First-principles data

At the DFT-PBEsol level, In2TeS (space group Pmn21) (-1% uniaxial strain along [001]) (remark: doubtful: it relaxed to a cell whose proportions differ from the given one's by over 8%) shows an average volume per atom of 27.5 Å³/atom.